Simulation summary

CCSD(T)//ωB97X-D3(BJ) run on gas-phase ion-pair formation e⁻ + V(OMe) → V⁺ + OCH3⁻ + e⁻ (remark: not checked against measurements) finished: 0 K thermochemical limit for the reaction = 9.20 eV